Simulation summary

When the Ta–N complex (TaHf–NO) in monoclinic HfO2 (q = +1, S = 1/2, 3-fold coordinated O site with a mean Hf–O distance of 2.08 Å, approximate C1 symmetry) is calculated with r2SCAN on HSE06 geometries (remark: this charge is never the stable one), the total spin population on the Hf atoms is -0.01 electrons, the total spin population on the N atoms is 0.81 electrons, the total spin population on the O atoms is 0.21 electrons and the total spin population on the Ta atoms is -0.02 electrons.